Q: What does r²SCAN + spin-orbit coupling give for CaNiGe<sub>2</sub> (space group Cmcm) (crystal structure from r2SCAN, cell edges c, a, b in order of increasing length)?
A: The resistivity–mean free path product for transport along a, constant-λ approximation is 13.7 ×10⁻¹⁶ Ω m², the resistivity–mean free path product for transport along b, constant-λ approximation is 19.5 ×10⁻¹⁶ Ω m², the product of bulk resistivity and electron mean free path for current along c, with constant mean free path is 10.5 ×10⁻¹⁶ Ω m² and the ρλ (constant λ, from direction-averaged σ) is 13.7 ×10⁻¹⁶ Ω m².

Q: What does r²SCAN+rVV10 give for wurtzite-structure AlN containing 8.33 at.% boron and 8.33 at.% lutetium relative to total cations (fully relaxed, one Al<sub>40</sub>B<sub>4</sub>Lu<sub>4</sub>N<sub>48</sub> SQS, uniform switching through the layered hexagonal (P6_3/mmc) structure)?
A: The volume per cation site at the transition state is 20.03 Å3, the ratio of lattice constants c/a at the transition state is 1.306 and the calculated bandgap energy (at the transition state) is 3.1 eV.

Task: estimate the RPBE result for Ti (titanium) (space group P6<sub>3</sub>/mmc) (sheared along [2-1-10] on (0001), cell otherwise free to relax) (remark: not checked against measurements; in r2SCAN the structure is unstable, or nearly so, even before it's strained; sensitive to the electronic smearing; earlier instabilities weren't tested).
Answer: critical engineering shear strain at the stress peak 17.5 %

Task: estimate the scalar-relativistic LDA result for an isolated system of one neutral hydrogen atom and one neutral sodium atom (ΔE = E<sub>pair</sub> − ΣE_atom, lowest electronic state identified) (remark: not checked against measurements).
Answer: interaction energy ΔE<sub>int</sub> at 1.2 Å 0.381 eV, interaction energy ΔE<sub>int</sub> at 1.3 Å -0.544 eV and interaction energy ΔE<sub>int</sub> at 1.4 Å -1.188 eV